Computed values

compound  space group  case  method  result  experiment
face-centered cubic Ti  -  -  PBEsol  crystal density 4.763 g cm⁻³; average nearest-neighbor distance ⟨dNN⟩ 2.868 Å; unit-cell edge length a 4.057 Å; average distance from the Ti site to its 12 nearest neighbors 2.868 Å  Ti (fcc, Fm-3m): a = 4.02 Å (film, nanostructure, nanocrystalline, initial growth stage, ion-beam sputtered); Ti (hexagonal, P63/mmc): density = 4508 kg/m³
AlAgU  P6_3/mmc  -  PBEsol  crystal density 10.95 g cm⁻³; average nearest-neighbor distance ⟨dNN⟩ 2.775 Å; unit-cell edge length a 4.851 Å; cell parameter along the c axis 5.550 Å; average distance from the Al site to its 11 nearest neighbors 2.973 Å  -
Ir7V  P-6m2  -  r²SCAN  crystal density 20.66 g cm⁻³; average nearest-neighbor distance ⟨dNN⟩ 2.685 Å; unit-cell edge length a 5.456 Å; cell parameter along the c axis 4.354 Å; average distance from the Ir site to its 12 nearest neighbors 2.707 Å  -
SnFe2Sr3S9  P-3m1  -  PBEsol  crystal density 4.177 g cm⁻³; average nearest-neighbor distance ⟨dNN⟩ 2.479 Å; unit-cell edge length a 6.680 Å; cell parameter along the c axis 8.041 Å; average distance from the S site to its 2 nearest neighbors 2.355 Å  -
Zr2ScN  P63/mmc  -  r²SCAN  crystal density 5.426 g cm⁻³; average nearest-neighbor distance ⟨dNN⟩ 2.535 Å; unit-cell edge length a 3.282 Å; cell parameter along the c axis 15.84 Å; average distance from the Sc site to its 12 nearest neighbors 3.283 Å  -
Mo3S5Se  R3  -  r2SCAN+rVV10  crystal density 5.096 g cm⁻³; average nearest-neighbor distance ⟨dNN⟩ 2.357 Å; unit-cell edge length a 5.717 Å; cell parameter along the c axis 18.21 Å; average distance from the Mo site to its 6 nearest neighbors 2.460 Å  -
Sn4Pd2Ag  R-3m  -  r²SCAN  crystal density 8.523 g cm⁻³; average nearest-neighbor distance ⟨dNN⟩ 2.748 Å; unit-cell edge length a 4.390 Å; cell parameter along the c axis 27.86 Å; average distance from the Pd site to its 8 nearest neighbors 2.772 Å  -
NiGe  P6_3/mmc  -  r²SCAN  crystal density 7.930 g cm⁻³; average nearest-neighbor distance ⟨dNN⟩ 2.414 Å; unit-cell edge length a 3.609 Å; cell parameter along the c axis 4.875 Å; minimum Ni–neighbor distance d_min 2.414 Å  -
InKFr2Cl6  Fm-3m  -  HSE06  crystal density 3.943 g cm⁻³; average nearest-neighbor distance ⟨dNN⟩ 2.857 Å; unit-cell edge length a 11.10 Å; average distance from the In site to its 6 nearest neighbors 2.525 Å  -
Cr3Nb3Ge2  R32  -  r²SCAN  crystal density 8.346 g cm⁻³; average nearest-neighbor distance ⟨dNN⟩ 2.495 Å; unit-cell edge length a 6.881 Å; cell parameter along the c axis 8.442 Å; average distance from the Nb site to its 14 nearest neighbors 2.834 Å  -
CdIrNiGa  F-43m  -  PBEsol  crystal density 12.62 g cm⁻³; average nearest-neighbor distance ⟨dNN⟩ 2.645 Å; unit-cell edge length a 6.108 Å; average distance from the Cd site to its 8 nearest neighbors 2.645 Å  -
Zr2Au4Ga3  C2/m  -  r²SCAN  crystal density 11.92 g cm⁻³; average nearest-neighbor distance ⟨dNN⟩ 2.660 Å; unit-cell edge length a 7.512 Å; unit-cell parameter b 4.338 Å; cell parameter along the c axis 10.39 Å; lattice angle β of the conventional cell 104.0 degrees  -
AuRuSc2  P4/mmm  -  r²SCAN  crystal density 9.034 g cm⁻³; average nearest-neighbor distance ⟨dNN⟩ 2.817 Å  -
ordered TaZrS3Te0.5Se0.5  Cm  -  r²SCAN  crystal density 5.480 g cm⁻³; average nearest-neighbor distance ⟨dNN⟩ 2.528 Å; unit-cell edge length a 12.42 Å; unit-cell parameter b 7.146 Å; cell parameter along the c axis 8.917 Å; lattice angle β of the conventional cell 133.8 degrees  -
Mg5SrSe6  C2/m  -  HSE06  crystal density 4.287 g cm⁻³; average nearest-neighbor distance ⟨dNN⟩ 2.690 Å; unit-cell edge length a 6.868 Å; unit-cell parameter b 11.92 Å; cell parameter along the c axis 6.857 Å; lattice angle β of the conventional cell 109.5 degrees  -
Al6Ag2NiIr  Amm2  -  r²SCAN  crystal density 7.116 g cm⁻³; average nearest-neighbor distance ⟨dNN⟩ 2.594 Å; unit-cell edge length a 4.555 Å; unit-cell parameter b 4.572 Å; cell parameter along the c axis 14.09 Å; average distance from the Ir site to its 14 nearest neighbors 2.858 Å  -
FeLa2BaO6  R-3  -  r²SCAN  crystal density 6.286 g cm⁻³; average nearest-neighbor distance ⟨dNN⟩ 2.082 Å; unit-cell edge length a 6.174 Å; cell parameter along the c axis 13.61 Å; average distance from the La site to its 6 nearest neighbors 2.457 Å  -
PbSc4Te3  Pm-3m  -  PBEsol  crystal density 6.457 g cm⁻³; average nearest-neighbor distance ⟨dNN⟩ 2.914 Å; unit-cell edge length a 5.828 Å; average distance from the Pb site to its 6 nearest neighbors 2.914 Å  -
Li2UBa2S5  C2/m  -  PBEsol  crystal density 4.876 g cm⁻³; average nearest-neighbor distance ⟨dNN⟩ 2.561 Å; unit-cell edge length a 13.56 Å; unit-cell parameter b 4.092 Å; cell parameter along the c axis 9.618 Å; lattice angle β of the conventional cell 118.8 degrees  -
GaRu4Y4  C2/m  -  r²SCAN  crystal density 7.175 g cm⁻³; average nearest-neighbor distance ⟨dNN⟩ 2.655 Å; unit-cell edge length a 10.21 Å; unit-cell parameter b 4.306 Å; cell parameter along the c axis 9.259 Å; lattice angle β of the conventional cell 109.4 degrees  -
L21 AlFe2V  -  +1% biaxial strain in the (001) plane  r²SCAN  crystal density 6.854 g cm⁻³; average nearest-neighbor distance ⟨dNN⟩ 2.462 Å; shortest Fe–neighbor distance in the first coordination shell 2.462 Å; maximum distance from Fe to its first-shell neighbors 2.462 Å; strain perpendicular to the (001) plane -0.539 %  -
ordered In0.5Al0.5P0.5As0.5  Pmn2_1  -  r²SCAN  crystal density 4.252 g cm⁻³; average nearest-neighbor distance ⟨dNN⟩ 2.430 Å; unit-cell edge length a 4.094 Å; unit-cell parameter b 8.167 Å; cell parameter along the c axis 5.786 Å; average distance from the Al site to its 4 nearest neighbors 2.441 Å  -
ZrCdAg2SSe3  Amm2  -  r²SCAN  crystal density 5.236 g cm⁻³; average nearest-neighbor distance ⟨dNN⟩ 2.517 Å; unit-cell edge length a 8.515 Å; unit-cell parameter b 8.368 Å; cell parameter along the c axis 12.25 Å; average distance from the Zr site to its 4 nearest neighbors 2.539 Å  -
Mg4InSe5  I4/mmm  -  r²SCAN  crystal density 4.676 g cm⁻³; average nearest-neighbor distance ⟨dNN⟩ 2.720 Å; unit-cell edge length a 3.922 Å; cell parameter along the c axis 28.02 Å; average distance from the In site to its 6 nearest neighbors 2.833 Å  -